Within DFT-LDA, Pb2RuNbO6 (space group P4/mmm) is found to have a mean density of states in a window of roughly ±0.2 eV centred on EF of 0.446 states/eV per atom, a spin polarization ratio near the Fermi energy of -10.41 % and a highest spin magnetic moment among all atomic sites of 0.304 μ_B.
Within DFT-LDA, hcp Al (space group P63/mmc) (+3% shear strain between [1-100] and [11-20]) (remark: doubtful: the differences between the cells may be largely numerical noise or rounding) is found to have a mean density of states in a window of roughly ±0.2 eV centred on EF of 0.415 states/eV per atom and a Fermi velocity averaged over the Fermi surface of 14.97 10⁵ m/s.
Within DFT (PBEsol), rhombohedral Ag2Co3 (space group R-3m, #166) (on the lattice of Ag2Cu3) is found to have a mean density of states in a window of roughly ±0.2 eV centred on EF of 0.947 states/eV per atom, a spin polarization ratio near the Fermi energy of -69.22 % and a highest spin magnetic moment among all atomic sites of 1.783 μ_B.
Within DFT-LDA, orthorhombic CoNiGeSi (space group Pmn2_1, #31) is found to have a mean density of states in a window of roughly ±0.2 eV centred on EF of 0.352 states/eV per atom.
Within rSCAN, trigonal TiWCN (space group P3m1, #156) is found to have a mean density of states in a window of roughly ±0.2 eV centred on EF of 0.138 states/eV per atom, a spin polarization ratio near the Fermi energy of -28.23 % and a highest spin magnetic moment among all atomic sites of 0.560 μ_B.
Within DFT (PBEsol), tetragonal CoRuGeSi (space group P4mm, #99) (-3% biaxial strain in the (110) plane, other dimensions held) is found to have a mean density of states in a window of roughly ±0.2 eV centred on EF of 0.674 states/eV per atom, a Fermi velocity averaged over the Fermi surface of 2.432 10⁵ m/s, an E(ε) − E(0) of 40.88 meV per atom and a direction-averaged in-plane stress σip (positive for tension) of -18.42 GPa.
L12 TiCo3 was studied in rSCAN (remark: doubtful), where its mean density of states in a window of roughly ±0.2 eV centred on EF equals 0.800 states/eV per atom, its Fermi velocity averaged over the Fermi surface equals 2.922 10⁵ m/s, its spin polarization ratio near the Fermi energy equals -91.39 % and its highest spin magnetic moment among all atomic sites equals 1.273 μ_B.
monoclinic Ni3Cd3Te4 (space group Pm, #6) was studied in DFT-LDA, where its mean density of states in a window of roughly ±0.2 eV centred on EF equals 0.492 states/eV per atom.
Within DFT-LDA, tetragonal Zn2LaTaN4 (space group I-4m2, #119) (at 6 GPa) is found to have a mean density of states in a window of roughly ±0.2 eV centred on EF of 0.022 states/eV per atom.
Within PW91, trigonal MoRu (space group P-3m1, #164) is found to have a mean density of states in a window of roughly ±0.2 eV centred on EF of 1.049 states/eV per atom.
Within DFT (PBEsol), monoclinic Co4HfZrSi4 (space group C2/m, #12) is found to have a mean density of states in a window of roughly ±0.2 eV centred on EF of 0.535 states/eV per atom.
monoclinic WReP4 (space group Cm, #8) was studied in r2SCAN meta-GGA, where its mean density of states in a window of roughly ±0.2 eV centred on EF equals 0.321 states/eV per atom.
Within optB86b-vdW, tetragonal RuFeAl2 (space group P4/mmm, #123) (at 6 GPa) is found to have a mean density of states in a window of roughly ±0.2 eV centred on EF of 0.931 states/eV per atom, a Fermi velocity averaged over the Fermi surface of 3.565 10⁵ m/s, a spin polarization ratio near the Fermi energy of -42.95 % and a highest spin magnetic moment among all atomic sites of 0.734 μ_B.
Within DFT (PBE), β-tin (+1% biaxial strain in the (001) plane) is found to have a mean density of states in a window of roughly ±0.2 eV centred on EF of 0.513 states/eV per atom, a Fermi velocity averaged over the Fermi surface of 12.27 10⁵ m/s and a direction-averaged in-plane stress σip (positive for tension) of 0.928 GPa.
Within r2SCAN meta-GGA, BaSn3 (space group Pm-3m) (remark: doubtful) is found to have a mean density of states in a window of roughly ±0.2 eV centred on EF of 0.357 states/eV per atom and a Fermi velocity averaged over the Fermi surface of 5.440 10⁵ m/s.
monoclinic CaLuAl4Ge4 (space group P2/m, #10) was studied in PW91, where its mean density of states in a window of roughly ±0.2 eV centred on EF equals 0.203 states/eV per atom.
Within r²SCAN+rVV10, trigonal InAuB2C2 (space group P-3m1, #164) is found to have a mean density of states in a window of roughly ±0.2 eV centred on EF of 0.186 states/eV per atom.
monoclinic CoPdGe2 (space group P2_1, #4) was studied in DFT (PBEsol), where its mean density of states in a window of roughly ±0.2 eV centred on EF equals 0.514 states/eV per atom.
rhombohedral TaNb4P5 (space group R-3m, #166) was studied in r2SCAN meta-GGA, where its mean density of states in a window of roughly ±0.2 eV centred on EF equals 0.676 states/eV per atom.
δ-Al3Ni2 was studied in DFT (PBE), where its mean density of states in a window of roughly ±0.2 eV centred on EF equals 0.270 states/eV per atom, its orientationally averaged unscreened plasma frequency equals 5.336 eV, its ωp (basal plane) equals 5.681 eV, its c-axis Drude plasma frequency equals 4.568 eV, its orientation-averaged ρλ product equals 13.44 10⁻¹⁶ Ω m² and its basal-plane ρλ equals 11.92 10⁻¹⁶ Ω m².
Within DFT-LDA, fcc nickel is found to have a mean density of states in a window of roughly ±0.2 eV centred on EF of 1.787 states/eV per atom, a Fermi velocity averaged over the Fermi surface of 2.679 10⁵ m/s, a spin polarization ratio near the Fermi energy of -79.10 % and a highest spin magnetic moment among all atomic sites of 0.629 μ_B. Experiment gives it an ordered moment of 0.6 μB (fcc, for Ni, 0 K, neutron diffraction).
Within PW91, zirconium carbosulfide MAX phase is found to have a mean density of states in a window of roughly ±0.2 eV centred on EF of 0.207 states/eV per atom.
Co5Ru3 (space group P-6m2) was studied in revPBE, where its mean density of states in a window of roughly ±0.2 eV centred on EF equals 1.063 states/eV per atom, its spin polarization ratio near the Fermi energy equals -44.54 % and its highest spin magnetic moment among all atomic sites equals 1.796 μ_B.
Within vdW-DF-cx, hexagonal niobium diboride (-2.4% biaxial strain in the (0001) plane) is found to have a mean density of states in a window of roughly ±0.2 eV centred on EF of 0.347 states/eV per atom and a Fermi velocity averaged over the Fermi surface of 8.418 10⁵ m/s.
Within DFT-LDA, tetragonal iridium oxide (IrO2) (space group P4_2/mnm, #136) is found to have a mean density of states in a window of roughly ±0.2 eV centred on EF of 0.488 states/eV per atom.
TaNbVN3 (space group Amm2) was studied in DFT (PBEsol), where its mean density of states in a window of roughly ±0.2 eV centred on EF equals 0.142 states/eV per atom.
osbornite (titanium nitride) (+0.75% biaxial strain in the (110) plane) was studied in DFT (PBE), where its mean density of states in a window of roughly ±0.2 eV centred on EF equals 0.433 states/eV per atom, its Fermi velocity averaged over the Fermi surface equals 6.886 10⁵ m/s, its E(ε) − E(0) equals 1.874 meV per atom and its direction-averaged in-plane stress σip (positive for tension) equals 4.245 GPa.
CuAlO2 (space group I4mm) (at 8 GPa) was studied in PBE+D3(BJ), where its mean density of states in a window of roughly ±0.2 eV centred on EF equals 0.315 states/eV per atom and its Fermi velocity averaged over the Fermi surface equals 3.129 10⁵ m/s.
rhombohedral Pd5PbSn (space group R3m, #160) was studied in DFT (PBEsol), where its mean density of states in a window of roughly ±0.2 eV centred on EF equals 0.560 states/eV per atom.
Within AM05, tetragonal Ba2BiTaO6 (space group P4/mmm, #123) is found to have a mean density of states in a window of roughly ±0.2 eV centred on EF of 0.093 states/eV per atom.
CuPt-ordered In2AsSb (space group R3m) was studied in MS2 (remark: doubtful), where its mean density of states in a window of roughly ±0.2 eV centred on EF equals 0.022 states/eV per atom.
Within TPSS, tetragonal HfNiGe (space group P4/nmm, #129) (on the lattice of PdNiGe) is found to have a mean density of states in a window of roughly ±0.2 eV centred on EF of 0.436 states/eV per atom.